First-principles data

Ni3Pt5 (R-3m, #166) by EAM (force field) → shear modulus (Hill average) 64.41 GPa, Young's modulus (Hill average) 177.0 GPa, elastic constant C11 338.3 GPa, elastic constant C12 193.8 GPa, elastic constant C13 174.3 GPa, elastic constant C33 342.7 GPa
VZn5Ag2 (I4/mmm) by PET-OMat-S (machine-learned potential) → shear modulus (Hill average) 41.35 GPa, Young's modulus (Hill average) 108.0 GPa, elastic constant C11 128.7 GPa, elastic constant C12 80.25 GPa, elastic constant C13 71.34 GPa, elastic constant C33 132.1 GPa
Ru2Mg2O7 (Fd-3m, #227) by SevenNet-0 (machine-learned potential) → shear modulus (Hill average) 65.32 GPa, Young's modulus (Hill average) 171.3 GPa, elastic constant C11 245.5 GPa, elastic constant C12 103.8 GPa, elastic constant C44 61.87 GPa, Poisson's ratio (Hill average) 0.311
SnHf4C2As (P-6m2, #187) by MACE-MPA-0 (machine-learned potential) → shear modulus (Hill average) 93.92 GPa, Young's modulus (Hill average) 235.9 GPa, elastic constant C11 273.3 GPa, elastic constant C12 107.3 GPa, elastic constant C13 104.7 GPa, elastic constant C33 268.7 GPa
NaBe2Zn2P3 (R-3m), R-3m order with 100% unlike pairs by DFT-PBEsol → shear modulus (Hill average) 29.47 GPa, Young's modulus (Hill average) 76.40 GPa, highest zone-centre vibration of the computed cell 555.1 cm⁻¹, median energy of the optical transitions 4.087 eV, energy relative to the R-3m order with 67% unlike pairs -14.79 meV/atom, Poisson's ratio (Hill average) 0.296
InPd6Y2 (P-3m1, #164) by DFT-r2SCAN → shear modulus (Hill average) 21.04 GPa, Young's modulus (Hill average) 59.70 GPa, elastic constant C11 185.7 GPa, elastic constant C12 88.89 GPa, elastic constant C13 102.6 GPa, elastic constant C33 146.3 GPa
VTi2HfN4 (Cm, #8) by MACE-MPA-0 (machine-learned potential) → shear modulus (Hill average) 130.8 GPa, Young's modulus (Hill average) 332.5 GPa, highest zone-centre vibration of the computed cell 549.9 cm⁻¹, Poisson's ratio (Hill average) 0.271, longitudinal speed of sound in a polycrystal 7.229 km/s, transverse speed of sound in a polycrystal 4.052 km/s
V4BaO9 (Pmmn, #59) by CHGNet 0.3.0 (machine-learned potential) → shear modulus (Hill average) 31.45 GPa, Young's modulus (Hill average) 83.89 GPa, Poisson's ratio (Hill average) 0.334, longitudinal speed of sound in a polycrystal 5.253 km/s, transverse speed of sound in a polycrystal 2.624 km/s, elastic Debye temperature 376.7 K
PdScSb2 (P4/nmm, #129) by SevenNet-l3i5 (machine-learned potential) → shear modulus (Hill average) 14.29 GPa, Young's modulus (Hill average) 40.04 GPa, elastic constant C11 90.76 GPa, elastic constant C12 53.53 GPa, elastic constant C13 56.34 GPa, elastic constant C33 95.56 GPa
Ca2Ag2PbSn3 (Cm), at 0.5 GPa by SevenNet-l3i5 (machine-learned potential) → shear modulus (Hill average) 9.49 GPa, Young's modulus (Hill average) 26.72 GPa, Poisson's ratio (Hill average) 0.408, longitudinal speed of sound in a polycrystal 2.983 km/s, transverse speed of sound in a polycrystal 1.178 km/s, elastic Debye temperature 134.0 K
Li2TlNbO4 (I-42m) by SevenNet-l3i5 (machine-learned potential) → shear modulus (Hill average) 13.95 GPa, Young's modulus (Hill average) 37.86 GPa, elastic constant C11 75.40 GPa, elastic constant C12 43.62 GPa, elastic constant C13 30.11 GPa, elastic constant C33 52.11 GPa
MnCu4Hg5 (P4/mmm) by PET-OMat-S (machine-learned potential) → shear modulus (Hill average) 20.20 GPa, Young's modulus (Hill average) 56.20 GPa, elastic constant C11 95.44 GPa, elastic constant C12 80.04 GPa, elastic constant C13 81.52 GPa, elastic constant C33 97.06 GPa
Hg2Pt2Ga (C2/c) by PET-OMat-S (machine-learned potential) → shear modulus (Hill average) 23.90 GPa, Young's modulus (Hill average) 64.51 GPa, energy relative to the Immm structure 13.97 meV/atom, Poisson's ratio (Hill average) 0.349, longitudinal speed of sound in a polycrystal 2.675 km/s, transverse speed of sound in a polycrystal 1.287 km/s
Tl2CaSe2O8 (R-3m, #166) by DFT-r2SCAN (remark: doubtful: the cell is unstable against strain in DFT) → shear modulus (Hill average) 7.59 GPa, Young's modulus (Hill average) 21.23 GPa, elastic constant C11 55.48 GPa, elastic constant C12 44.00 GPa, elastic constant C13 20.19 GPa, elastic constant C33 44.05 GPa
Li3AcSb2 (P-3m1) by DFT-PBEsol → shear modulus (Hill average) 30.12 GPa, Young's modulus (Hill average) 72.98 GPa, elastic constant C11 89.43 GPa, elastic constant C12 15.00 GPa, elastic constant C13 20.61 GPa
Ga2Ni3Co3Nb4 (Pm, #6) by PET-OMat-S (machine-learned potential) → shear modulus (Hill average) 85.29 GPa, Young's modulus (Hill average) 221.5 GPa, Poisson's ratio (Hill average) 0.299, longitudinal speed of sound in a polycrystal 5.776 km/s, transverse speed of sound in a polycrystal 3.095 km/s, elastic Debye temperature 432.9 K
Fe5Co3Ni6 (Cm) by PET-OMat-S (machine-learned potential) → shear modulus (Hill average) 60.26 GPa, Young's modulus (Hill average) 159.0 GPa, Poisson's ratio (Hill average) 0.319, longitudinal speed of sound in a polycrystal 5.131 km/s, transverse speed of sound in a polycrystal 2.644 km/s, elastic Debye temperature 394.9 K
Ta5MoSi4 (P4/m) by PET-OMat-S (machine-learned potential) → shear modulus (Hill average) 117.1 GPa, Young's modulus (Hill average) 295.7 GPa, elastic constant C11 358.3 GPa, elastic constant C12 139.4 GPa, elastic constant C13 142.4 GPa, elastic constant C33 307.4 GPa
Cd8SeS3Te4 (C2, #5) by PET-OMat-S (machine-learned potential) → shear modulus (Hill average) 14.69 GPa, Young's modulus (Hill average) 39.40 GPa, Poisson's ratio (Hill average) 0.342, longitudinal speed of sound in a polycrystal 3.412 km/s, transverse speed of sound in a polycrystal 1.674 km/s, elastic Debye temperature 177.4 K
FeCr2 (Cmcm, #63) by MEAM (force field) → shear modulus (Hill average) 95.23 GPa, Young's modulus (Hill average) 245.2 GPa, energy relative to the Fmmm structure 15.54 meV/atom, Poisson's ratio (Hill average) 0.287, longitudinal speed of sound in a polycrystal 6.545 km/s, transverse speed of sound in a polycrystal 3.575 km/s
Cd3Ni2Zr (P6/mmm, #191) by PET-OMat-S (machine-learned potential) → shear modulus (Hill average) 40.84 GPa, Young's modulus (Hill average) 108.6 GPa, elastic constant C11 155.1 GPa, elastic constant C12 94.08 GPa, elastic constant C13 69.59 GPa, elastic constant C33 178.6 GPa
IrCoF6 (P3, #143) by PET-OMat-S (machine-learned potential) → shear modulus (Hill average) 25.16 GPa, Young's modulus (Hill average) 60.54 GPa, highest zone-centre vibration of the computed cell 612.2 cm⁻¹, energy relative to the R-3 order 40.07 meV/atom, Poisson's ratio (Hill average) 0.203, longitudinal speed of sound in a polycrystal 3.413 km/s
CdKCl2Br (P4/mmm, #123) by DFT-r2SCAN → shear modulus (Hill average) 14.16 GPa, Young's modulus (Hill average) 37.26 GPa, elastic constant C11 64.58 GPa, elastic constant C12 20.49 GPa, elastic constant C13 18.64 GPa
PbK2Br6 (I4/m, #87) by PET-OMat-S+D3(BJ) (machine-learned potential) → shear modulus (Hill average) 5.54 GPa, Young's modulus (Hill average) 14.79 GPa, elastic constant C11 20.01 GPa, elastic constant C12 9.51 GPa, elastic constant C13 13.08 GPa, elastic constant C33 25.00 GPa
Al3Rh4Ir2Ge3 (Pmmm, #47) by PET-OMat-S (machine-learned potential) → shear modulus (Hill average) 63.05 GPa, Young's modulus (Hill average) 170.1 GPa, Poisson's ratio (Hill average) 0.349, longitudinal speed of sound in a polycrystal 5.041 km/s, transverse speed of sound in a polycrystal 2.426 km/s, elastic Debye temperature 335.8 K
Bi4Cu2Mg2Ba3 (P-3m1, #164) by SevenNet-l3i5+D3(BJ) (machine-learned potential) → shear modulus (Hill average) 16.34 GPa, Young's modulus (Hill average) 43.53 GPa, elastic constant C11 70.56 GPa, elastic constant C12 38.65 GPa, elastic constant C13 30.75 GPa, elastic constant C33 53.91 GPa
B4P3Bi (Amm2) by SevenNet-l3i5 (machine-learned potential) → shear modulus (Hill average) 98.31 GPa, Young's modulus (Hill average) 236.6 GPa, Poisson's ratio (Hill average) 0.203, longitudinal speed of sound in a polycrystal 7.097 km/s, transverse speed of sound in a polycrystal 4.330 km/s, elastic Debye temperature 595.6 K
NiFeCe2N (P4/mmm, #123) by MACE-MPA-0 (machine-learned potential) → shear modulus (Hill average) 22.40 GPa, Young's modulus (Hill average) 61.66 GPa, elastic constant C11 139.1 GPa, elastic constant C12 62.54 GPa, elastic constant C13 43.04 GPa, elastic constant C33 175.1 GPa
SnIn2F6 (Fm-3m, #225) by PET-MAD-S 1.6 (machine-learned potential) → shear modulus (Hill average) 7.84 GPa, Young's modulus (Hill average) 21.31 GPa, elastic constant C11 36.20 GPa, elastic constant C12 19.83 GPa, elastic constant C44 7.62 GPa, Poisson's ratio (Hill average) 0.359
Ni5Co (Cmmm, #65) by EAM (force field) → shear modulus (Hill average) 81.68 GPa, Young's modulus (Hill average) 212.8 GPa, Poisson's ratio (Hill average) 0.303, longitudinal speed of sound in a polycrystal 5.691 km/s, transverse speed of sound in a polycrystal 3.027 km/s, elastic Debye temperature 453.6 K
PbBaBr (R-3m, #166) by vdW-DF3-opt1 → shear modulus (Hill average) 12.22 GPa, Young's modulus (Hill average) 32.38 GPa, elastic constant C11 48.08 GPa, elastic constant C12 29.09 GPa, elastic constant C13 22.98 GPa, elastic constant C33 36.21 GPa
HgMgGe2P4 (I-4, #82) by PET-OMAD-S (machine-learned potential) → shear modulus (Hill average) 31.75 GPa, Young's modulus (Hill average) 82.83 GPa, elastic constant C11 102.3 GPa, elastic constant C12 56.53 GPa, elastic constant C13 56.62 GPa, elastic constant C33 91.74 GPa